Compound & Space group & System & Theory & Result \\
\hline
4H-CSi & - & $\mathrm{Ga_{Si}}$-$\mathrm{V_{C}}$ pair, 4H, charge state 0, S = 1/2, hexagonal Si and quasi-cubic C sites, approximately Cs symmetry & DFT-HSE06 & spin population summed over all C atoms 0.27 electrons; spin population summed over all Ga atoms 0.01 electrons; spin population summed over all Si atoms 0.72 electrons \\
cubic diamond (C) & - & $\mathrm{Ge_{C}}$-$\mathrm{Mg_{C}}$ pair, q = +1, S = 1/2, approximate Cs symmetry & r2SCAN on HSE06 geometries & spin population summed over all C atoms 0.98 electrons; spin population summed over all Ge atoms -0.01 electrons; spin population summed over all Mg atoms 0.03 electrons \\
HfO$_{4}$Zr & No. 7 & $\mathrm{C_{O}}$-$\mathrm{W_{Hf}}$ pair, spin-1/2 center of approximate C1 symmetry in the -1 charge state, on the O site bonded to 1 Hf and 2 Zr (mean bond length 2.11 Å), polar o-phase, Hf and Zr ordered on alternate (001) planes & DD-PBE0 on HSE06 geometries & spin population summed over all C atoms -0.06 electrons; spin population summed over all Hf atoms 0.01 electrons; spin population summed over all O atoms 0.21 electrons; spin population summed over all W atoms 0.81 electrons; spin population summed over all Zr atoms 0.03 electrons \\